DFT results

Within r²SCAN, an O atom (bonded to 2 In and 1 Zn; 2.94 Å from the defect) at an O vacancy (charge 0; the missing O was bonded to 1 In, 1 Ga and 2 Zn; nearest metals In at 1.7 Å, Ga at 1.7 Å, Zn at 2.4 Å, Zn at 2.8 Å and In at 3.6 Å) in InGaZnO4 in the amorphous state (remark: not checked against measurements; a learned potential made the glass; with the core hole its sign may differ) is found to have an initial-state ΔBE(O 1s) vs. the O mean in the defect-free film of -0.34 eV and a change in the atom's initial-state O 1s binding energy on introducing the defect of 0.07 eV.